Computed values

crystal; space group; case; method; remark; result; experiment
Zn₂STe; P4̄m2, #115; -1.6% uniaxial strain along [001]; PBEsol on HSE06 bands+SOC; -; "electron mobility at 300 K (mean over directions) 493.3 cm²/(V s); electron mobility at 300 K (along the stress) 536.6 cm²/(V s); electron mobility at 300 K (across the stress, on average) 471.6 cm²/(V s); hole mobility at 300 K (mean over directions) 152.8 cm²/(V s); hole mobility at 300 K (along the stress) 89.20 cm²/(V s); hole mobility at 300 K (across the stress, on average) 184.6 cm²/(V s)"; -
In₂AlBN₄; I4̄, #82; +2% uniaxial strain along [110]; PBEsol on HSE06 bands+SOC; -; "electron mobility at 300 K (mean over directions) 567.7 cm²/(V s); electron mobility at 300 K (along the stress) 644.0 cm²/(V s); electron mobility at 300 K (across the stress, on average) 529.5 cm²/(V s); hole mobility at 300 K (mean over directions) 43.01 cm²/(V s); hole mobility at 300 K (along the stress) 48.26 cm²/(V s); hole mobility at 300 K (across the stress, on average) 40.39 cm²/(V s)"; -
GaAl₂N₃; P3̄m1, #164; -1% uniaxial strain along [11-20]; PBEsol on HSE06 bands+SOC; -; "electron mobility at 300 K (mean over directions) 520.2 cm²/(V s); electron mobility at 300 K (along the stress) 482.7 cm²/(V s); electron mobility at 300 K (across the stress, on average) 539.0 cm²/(V s)"; -
NaMgAs; F4̄3m, #216; -; PBEsol on HSE06 bands+SOC; -; "electron mobility at 300 K (mean over directions) 758.0 cm²/(V s); hole mobility at 300 K (mean over directions) 24.09 cm²/(V s)"; -
SrTiN₂; P4/nmm, #129; -; PBEsol on HSE06 bands+SOC; -; "electron mobility at 300 K (mean over directions) 142.9 cm²/(V s); electron mobility at 300 K (in the basal plane) 214.3 cm²/(V s); electron mobility at 300 K (along c) 0.033 cm²/(V s); hole mobility at 300 K (mean over directions) 75.30 cm²/(V s); hole mobility at 300 K (in the basal plane) 97.23 cm²/(V s); hole mobility at 300 K (along c) 31.45 cm²/(V s)"; -
Al4P3Sb; I-42m; -; PBEsol on HSE06 bands+SOC; -; "electron mobility at 300 K (mean over directions) 838.9 cm²/(V s); electron mobility at 300 K (in the basal plane) 716.1 cm²/(V s); electron mobility at 300 K (along c) 1084 cm²/(V s); hole mobility at 300 K (mean over directions) 174.6 cm²/(V s); hole mobility at 300 K (in the basal plane) 187.1 cm²/(V s); hole mobility at 300 K (along c) 149.6 cm²/(V s)"; -
MgAl2Se4; I-42m; -; PBEsol on HSE06 bands+SOC; -; "electron mobility at 300 K (mean over directions) 389.7 cm²/(V s); electron mobility at 300 K (in the basal plane) 412.4 cm²/(V s); electron mobility at 300 K (along c) 344.3 cm²/(V s)"; -
HfAuAl; F-43m; +1% biaxial strain in the (001) plane; PBEsol on HSE06 bands+SOC; -; "electron mobility at 300 K (mean over directions) 347.3 cm²/(V s); electron mobility at 300 K (in the strained plane, on average) 367.7 cm²/(V s); electron mobility at 300 K (normal to the strained plane) 306.4 cm²/(V s)"; -
SrMgSe₂; R3̄m, #166; +1% biaxial strain in the (0001) plane; PBEsol on HSE06 bands+SOC; -; "electron mobility at 300 K (mean over directions) 194.0 cm²/(V s); electron mobility at 300 K (in the strained plane, on average) 194.2 cm²/(V s); electron mobility at 300 K (normal to the strained plane) 193.6 cm²/(V s); hole mobility at 300 K (mean over directions) 42.32 cm²/(V s); hole mobility at 300 K (in the strained plane, on average) 28.78 cm²/(V s); hole mobility at 300 K (normal to the strained plane) 69.41 cm²/(V s)"; -
NaMgSb; F4̄3m, #216; -; PBEsol on HSE06 bands+SOC; -; "electron mobility at 300 K (mean over directions) 872.5 cm²/(V s); hole mobility at 300 K (mean over directions) 56.87 cm²/(V s)"; -
YSc₂InN₄; Cmmm, #65; -0.5% biaxial strain in the (001) plane; PBEsol on HSE06 bands+SOC; -; "electron mobility at 300 K (mean over directions) 229.9 cm²/(V s); electron mobility at 300 K (in the strained plane, on average) 189.5 cm²/(V s); electron mobility at 300 K (normal to the strained plane) 310.6 cm²/(V s)"; -
RbInS2; I4/mcm; -; PBEsol on HSE06 bands+SOC; -; "electron mobility at 300 K (mean over directions) 102.2 cm²/(V s); electron mobility at 300 K (in the basal plane) 86.37 cm²/(V s); electron mobility at 300 K (along c) 133.8 cm²/(V s)"; -
InGaZnO₄; R3m, #160; +1.5% shear strain between [0001] and [11-20]; PBEsol on HSE06 bands+SOC; -; electron mobility at 300 K (mean over directions) 326.0 cm²/(V s); InGaZnO4 (amorphous): electron mobility 19 cm²/(V s) (Hall mobility, high-quality film, annealed at 400 C)
GaAlN₂; Pmn2₁, #31; -3% biaxial strain in the (001) plane; PBEsol on HSE06 bands+SOC; -; "electron mobility at 300 K (mean over directions) 821.9 cm²/(V s); electron mobility at 300 K (in the strained plane, on average) 830.4 cm²/(V s); electron mobility at 300 K (normal to the strained plane) 804.7 cm²/(V s); hole mobility at 300 K (mean over directions) 77.89 cm²/(V s); hole mobility at 300 K (in the strained plane, on average) 97.83 cm²/(V s); hole mobility at 300 K (normal to the strained plane) 37.99 cm²/(V s)"; "Al0.5Ga0.5N (alloy, P63mc): electron mobility 74 cm²/(V s) (film, 4.4e+18 carriers per cm³, n-type, Si-In co-doped); Al0.5Ga0.5N (alloy, wurtzite, P63mc): hole mobility 2.7 cm²/(V s) (film, 2.2e+17 carriers per cm³, p-type, Mg-doped, on AlN/sapphire template)"
NbS2H; R3m; -; PBEsol on HSE06 bands+SOC; -; "electron mobility at 300 K (mean over directions) 174.8 cm²/(V s); electron mobility at 300 K (in the basal plane) 165.6 cm²/(V s); electron mobility at 300 K (along c) 193.0 cm²/(V s); hole mobility at 300 K (mean over directions) 112.3 cm²/(V s); hole mobility at 300 K (in the basal plane) 143.6 cm²/(V s); hole mobility at 300 K (along c) 49.70 cm²/(V s)"; -
ScAlN₂; P4̄m2, #115; -; PBEsol on HSE06 bands+SOC; doubtful; "electron mobility at 300 K (mean over directions) 327.4 cm²/(V s); electron mobility at 300 K (in the basal plane) 346.4 cm²/(V s); electron mobility at 300 K (along c) 289.3 cm²/(V s); electron mobility at 300 K (in the strained plane, on average) 317.9 cm²/(V s); electron mobility at 300 K (normal to the strained plane) 346.4 cm²/(V s)"; -
2H-WS₂; P6₃/mmc, #194; -; PBEsol on HSE06 bands+SOC; -; "electron mobility at 300 K (mean over directions) 212.5 cm²/(V s); electron mobility at 300 K (in the basal plane) 212.8 cm²/(V s); electron mobility at 300 K (along c) 211.9 cm²/(V s); electron mobility at 300 K (in the strained plane, on average) 212.8 cm²/(V s); electron mobility at 300 K (normal to the strained plane) 211.9 cm²/(V s); hole mobility at 300 K (mean over directions) 874.2 cm²/(V s)"; -
Ti₂Pt₂GeSi; P4̄m2, #115; -; PBEsol on HSE06 bands+SOC; -; "electron mobility at 300 K (mean over directions) 94.85 cm²/(V s); electron mobility at 300 K (in the basal plane) 91.40 cm²/(V s); electron mobility at 300 K (along c) 101.8 cm²/(V s); hole mobility at 300 K (mean over directions) 73.13 cm²/(V s); hole mobility at 300 K (in the basal plane) 72.90 cm²/(V s); hole mobility at 300 K (along c) 73.59 cm²/(V s)"; -
RbIrSe₂; R3m, #160; -; PBEsol on HSE06 bands+SOC; -; "electron mobility at 300 K (mean over directions) 177.0 cm²/(V s); electron mobility at 300 K (in the basal plane) 221.6 cm²/(V s); electron mobility at 300 K (along c) 87.82 cm²/(V s); hole mobility at 300 K (mean over directions) 20.41 cm²/(V s); hole mobility at 300 K (in the basal plane) 26.18 cm²/(V s); hole mobility at 300 K (along c) 8.879 cm²/(V s)"; -
hexagonal GaN; -; -; PBEsol on HSE06 bands+SOC; -; "electron mobility at 300 K (mean over directions) 1747 cm²/(V s); electron mobility at 300 K (in the basal plane) 1797 cm²/(V s); electron mobility at 300 K (along c) 1646 cm²/(V s); hole mobility at 300 K (mean over directions) 62.41 cm²/(V s); hole mobility at 300 K (in the basal plane) 66.88 cm²/(V s); hole mobility at 300 K (along c) 53.48 cm²/(V s)"; electron mobility 0.12 m²/(V s) (hexagonal, 300 K), electron mobility 0.1 m²/(V s) (wurtzite, 300 K), electron mobility 900 cm²/(V s) (2H), hole mobility 10 cm²/(V s), hole mobility 30 cm²/(V s) (wurtzite), hole mobility 30 cm²/(V s) (wurtzite, 300 K)
2H-WSe₂; P6₃/mmc, #194; -0.5% uniaxial strain along [11-20]; PBEsol on HSE06 bands+SOC; doubtful; "electron mobility at 300 K (mean over directions) 215.7 cm²/(V s); electron mobility at 300 K (along the stress) 216.0 cm²/(V s); electron mobility at 300 K (across the stress, on average) 215.5 cm²/(V s)"; unstrained WSe2 (P63/mmc): electron mobility 100 cm²/(V s)
InGaPAs; Pmm2, #25; -1.2% uniaxial strain along [001]; PBEsol on HSE06 bands+SOC; -; "electron mobility at 300 K (mean over directions) 4184 cm²/(V s); electron mobility at 300 K (along the stress) 4440 cm²/(V s); electron mobility at 300 K (across the stress, on average) 4055 cm²/(V s); hole mobility at 300 K (mean over directions) 385.7 cm²/(V s); hole mobility at 300 K (along the stress) 275.2 cm²/(V s); hole mobility at 300 K (across the stress, on average) 440.9 cm²/(V s)"; -
AlBNP; Pmc2₁, #26; -; PBEsol on HSE06 bands+SOC; -; "electron mobility at 300 K (mean over directions) 105.0 cm²/(V s); hole mobility at 300 K (mean over directions) 144.3 cm²/(V s)"; -
MgZn2S3; R3m; -; PBEsol on HSE06 bands+SOC; -; "electron mobility at 300 K (mean over directions) 326.7 cm²/(V s); electron mobility at 300 K (in the basal plane) 332.6 cm²/(V s); electron mobility at 300 K (along c) 315.1 cm²/(V s); hole mobility at 300 K (mean over directions) 21.25 cm²/(V s); hole mobility at 300 K (in the basal plane) 28.05 cm²/(V s); hole mobility at 300 K (along c) 7.650 cm²/(V s)"; -
KSnSb; P3m1, #156; -; PBEsol on HSE06 bands+SOC; -; "electron mobility at 300 K (mean over directions) 1603 cm²/(V s); electron mobility at 300 K (in the basal plane) 1857 cm²/(V s); electron mobility at 300 K (along c) 1096 cm²/(V s); hole mobility at 300 K (mean over directions) 296.2 cm²/(V s); hole mobility at 300 K (in the basal plane) 186.0 cm²/(V s); hole mobility at 300 K (along c) 516.4 cm²/(V s)"; -
antiperovskite Sr₃NSb; -; -2% biaxial strain in the (001) plane; PBEsol on HSE06 bands+SOC; -; "electron mobility at 300 K (mean over directions) 154.2 cm²/(V s); electron mobility at 300 K (in the strained plane, on average) 103.8 cm²/(V s); electron mobility at 300 K (normal to the strained plane) 254.8 cm²/(V s); hole mobility at 300 K (mean over directions) 154.6 cm²/(V s); hole mobility at 300 K (in the strained plane, on average) 176.3 cm²/(V s); hole mobility at 300 K (normal to the strained plane) 111.1 cm²/(V s)"; -
GaBP₂; P3m1, #156; -; PBEsol on HSE06 bands+SOC; -; "electron mobility at 300 K (mean over directions) 489.7 cm²/(V s); electron mobility at 300 K (in the basal plane) 486.3 cm²/(V s); electron mobility at 300 K (along c) 496.4 cm²/(V s); electron mobility at 300 K (in the strained plane, on average) 491.4 cm²/(V s); electron mobility at 300 K (normal to the strained plane) 486.3 cm²/(V s); hole mobility at 300 K (mean over directions) 674.2 cm²/(V s)"; -
CsLiSe; P6̄m2, #187; -; PBEsol on HSE06 bands+SOC; -; "electron mobility at 300 K (mean over directions) 67.78 cm²/(V s); electron mobility at 300 K (in the basal plane) 65.88 cm²/(V s); electron mobility at 300 K (along c) 71.57 cm²/(V s)"; -
Sr2PbS3; P-3m1; -; PBEsol on HSE06 bands+SOC; -; "electron mobility at 300 K (mean over directions) 43.65 cm²/(V s); electron mobility at 300 K (in the basal plane) 53.17 cm²/(V s); electron mobility at 300 K (along c) 24.60 cm²/(V s)"; -
Zn₂SeTe; R3m, #160; +1% biaxial strain in the (0001) plane; PBEsol on HSE06 bands+SOC; -; "electron mobility at 300 K (mean over directions) 708.5 cm²/(V s); electron mobility at 300 K (in the strained plane, on average) 691.9 cm²/(V s); electron mobility at 300 K (normal to the strained plane) 741.6 cm²/(V s); hole mobility at 300 K (mean over directions) 153.2 cm²/(V s); hole mobility at 300 K (in the strained plane, on average) 207.5 cm²/(V s); hole mobility at 300 K (normal to the strained plane) 44.72 cm²/(V s)"; -
SnGe₂Si₅; P4̄2m, #111; +1% uniaxial strain along [001]; PBEsol on HSE06 bands+SOC; doubtful; "electron mobility at 300 K (mean over directions) 3771 cm²/(V s); electron mobility at 300 K (along the stress) 2806 cm²/(V s); electron mobility at 300 K (across the stress, on average) 4253 cm²/(V s)"; -
wurtzite InP; P63mc; -; PBEsol on HSE06 bands+SOC; -; "electron mobility at 300 K (mean over directions) 3433 cm²/(V s); electron mobility at 300 K (in the basal plane) 3209 cm²/(V s); electron mobility at 300 K (along c) 3880 cm²/(V s); electron mobility at 300 K (in the strained plane, on average) 3545 cm²/(V s); electron mobility at 300 K (normal to the strained plane) 3209 cm²/(V s); hole mobility at 300 K (mean over directions) 135.3 cm²/(V s)"; "InP (F-43m): electron mobility 4700 cm²/(V s) (300 K, Hall mobility, highest experimental value); InP (cubic, -43m, F-43m): electron mobility 4600 cm²/(V s) (300 K, undoped); InP (cubic, F-43m): electron mobility 4600 cm²/(V s) (300 K); InP (phase not stated): hole mobility 150 cm²/(V s) (high-purity, undoped)"